[GGA-PBEsol] RuNbO4 (I-4m2): density of states within about 0.2 eV of the Fermi energy = 0.551 states/eV per atom
[DFT-LDA] tetragonal Mn₃CoNi₈ (P4/mmm): density of states within about 0.4 eV of the Fermi energy = 1.199 states/eV per atom, spin polarisation in the vicinity of the Fermi level = 30.88 %, largest atomic spin magnetic moment = 2.694 μB